DFT results

According to MACE-MPA-0 (machine-learned potential), Mn2Co3Pt4Ni3 (P2/m, #10) (remark: without LO-TO splitting) has a highest optical phonon frequency at Γ of 242 cm-1.

According to PET-OMAD-S+D3(BJ) (machine-learned potential), C4H5N3O5 (P-1, #2) (remark: without LO-TO splitting) has a highest optical phonon frequency at Γ of 3364 cm-1.

At the SevenNet-l3i5 (machine-learned potential) level, LuNi2 (Fd-3m, #227) (keeping the ScNi2 lattice) (remark: without LO-TO splitting) shows a highest optical phonon frequency at Γ of 341 cm-1.

According to DFT-r2SCAN, Ti2Cu4Ni2B (I4/mmm, #139) (remark: without LO-TO splitting) has a highest optical phonon frequency at Γ of 606 cm-1.

According to MACE-MPA-0 (machine-learned potential), Bi2FeAlO6 (P4/mmm, #123) (remark: without LO-TO splitting) has a highest optical phonon frequency at Γ of 593 cm-1.

According to DFT-PBEsol, Na4SeO5 (I4, #79) (remark: without LO-TO splitting) has a highest optical phonon frequency at Γ of 726 cm-1.

At the PET-OMat-S (machine-learned potential) level, Sc6Ru3Rh2 (Immm) (remark: without LO-TO splitting) shows a highest optical phonon frequency at Γ of 270 cm-1.

According to DFT-r2SCAN, Cs2BaCd2Se4 (C2/m, #12) (remark: without LO-TO splitting) has a highest optical phonon frequency at Γ of 195 cm-1.